Calculated properties

* rhombohedral ScZr₄Se₈ (R3̄m), neutral vacancy on the Zr sublattice (site 1 of 2), 26-atom host supercell: GFN1-xTB (tight binding) (remark: doubtful: it relaxed to a cell whose proportions differ from the given one's by over 8%) density of states within about 0.4 eV of the Fermi level 2.079 states/eV per atom
* monoclinic Nb₆Mo₅Al (C2/m), Zr on the Nb site (next to 2 Al, 6 Mo and 6 Nb), substitution level 1/12: r2SCAN+SOC density of states within about 0.4 eV of the Fermi level 0.648 states/eV per atom
* trigonal MgCd₅Se₄Te₂ (P3m1), Bi on the Se site (site 3 of 4), substitution level 1/12: DFT-LDA (remark: doubtful) net spin moment of the cell 0.376 μB, largest spin moment on one atom 0.065 μB
* In4Al4Se3S5 (Pm): HSE06 hybrid DFT (remark: doubtful: it includes the strain energy of another functional's geometry) formation energy -0.77 eV/atom
* trigonal MgZn₂SeTe₂ (P3m1), As on the Te site (next to 3 Mg and 1 Zn), substitution level 1/18: r2SCAN+D4 substitution energy 1.62 eV
* (100) tetragonal RbCaCl₃ surface (P4/mbm), 7.4 Å thick film: r2SCAN meta-GGA surface energy 0.28 J/m2
* rhombohedral In₆AlP₅Sb₂ (R3m), S on the P site (site 2 of 5), 5% S substitution: DFT-LDA (remark: doubtful) net spin moment of the cell 0.000 μB, largest spin moment on one atom 0.000 μB
* monoclinic VMoCu₁₀ (C2/m): optPBE-vdW (remark: doubtful) magnetic moment 0.14 μB/atom